DFT results

| Crystal | System | Functional | Average distance from molybdenum to the coordinated carboxyl oxygen [angstrom] | ⟨r(Mo–N_amine)⟩ [angstrom] | Average Mo–O distance to the hydroxo ligands [angstrom] | Mean Mo–O(water) bond distance [angstrom] | nHB donated to outer-shell waters | H-bond count with outer waters (solute as acceptor) |
|---|---|---|---|---|---|---|---|---|
| aqueous [Mo(C2H4NO2)(OH)3(H2O)] | octahedral, triplet, ligand bound by 1 amine N and 1 carboxyl O; ligand, in any protonation state: glycinate | B3LYP-D4/C-PCM with 12 explicit outer waters | 2.076 | 2.264 | 1.966 | 2.177 | 6 | 5 |